Ti4Nb4SeS3 in I4mm, no. 107; r2SCAN+D3(BJ); average volume per atom: 17.0 Å³ per atom
Li6AsO5I in F-43m, no. 216; LDA; average volume per atom: 11.7 Å³ per atom